One impact of a neutral 25 eV He atom on H-passivated 2×1 Si(100) surface with each dimer atom capped by a single H (incident along the normal, on a line that passes 1.92 Å from Si 1.2 Å below the top and 0.14 Å from Si 2.5 Å below the top, slab at 0 K, depths below the host's highest atom, negative above it) was studied in r²SCAN molecular dynamics (remark: the pseudopotentials make the closest collision's repulsion too low; one trajectory, not a mean), where its ΔE$_{pot}$(t = 0.4 fs) equals 0.01 eV, its ΔE$_{pot}$(t = 2.2 fs) equals 0.02 eV, its ΔE$_{pot}$(t = 4.1 fs) equals 0.07 eV, its ΔE$_{pot}$(t = 6 fs) equals 0.32 eV, its ΔE$_{pot}$(t = 7.9 fs) equals 1.35 eV and its ΔE$_{pot}$(t = 9.9 fs) equals 4.49 eV.